Calculated properties

| Crystal | Symmetry | System | Theory | Remark | Result |
|---|---|---|---|---|---|
| ZnO | P63mc | wurtzite, under hydrostatic tensile stress | r2SCAN meta-GGA | - | hydrostatic tensile stress (at 10.2% mean linear strain) 22.9 GPa |
| TiAl | P4/mmm | L1_0 phase, triaxial tension with equal principal stresses | r2SCAN meta-GGA | run without spin, though a magnetic state lies lower at the highest stress | hydrostatic tensile stress (at 0.8% mean linear strain) 2.76 GPa; hydrostatic tensile stress (at 2% mean linear strain) 6.40 GPa; hydrostatic tensile stress (at 4% mean linear strain) 11.3 GPa; hydrostatic tensile stress (at 6% mean linear strain) 15.0 GPa; hydrostatic tensile stress (at 8% mean linear strain) 17.7 GPa; hydrostatic tensile stress (at 10% mean linear strain) 19.5 GPa |